We ran r2SCAN meta-GGA on interstitial Ru in wurtzite beryllium oxide [No. 186] and found that its d_min(Ru–Be), q = -1 is 1.86 Å, its d_min(Ru–Be), q = -2 is 1.89 Å and its d_min(Ru–Be), q = -4 is 1.90 Å.